| Formula | System | Method | Remark | Result |
|---|---|---|---|---|
| O dangling bond (backed by one Si) with added CH3 near the interface of SiO2 on Si0.75Ge0.25(001) strained to Si | in the amorphous SiO2, 5.4 Å away from interface 1 | DFT (r2SCAN) | one site in one model; the site was built around H, so may be tight; a lower structure may be missing; not checked against measurements | energy released on binding a free CH3 radical, E_F at the VBM of Si0.75Ge0.25 3.33 eV; E_bind (gas-phase CH3 radical reference, >0 = bound), E_F at midgap of Si0.75Ge0.25 3.05 eV; E_b (positive = bound) vs. free CH3 radical, E_F = E_CBM of Si0.75Ge0.25 2.76 eV |
| Si dangling bond with N, N, O back bonds plus an extra CH3, near the interface of Si4O5N2 and Si(001) | in the amorphous Si4O5N2, 1.9 Å away from interface 1 | HISS | one site in one model; the site was built around H, so may be tight; a lower structure may be missing; not checked against measurements | energy released on binding a free CH3 radical (positive if bound), charge 0 throughout 3.67 eV; binding energy (positive if bound) relative to a free CH3 radical, Fermi level at the VBM of Si 2.38 eV; E_b (>0 bound, free CH3 radical reference) at midgap E_F of Si 3.09 eV; binding energy relative to an isolated CH3 radical (positive if bound), E_F at the Si conduction-band minimum 3.67 eV |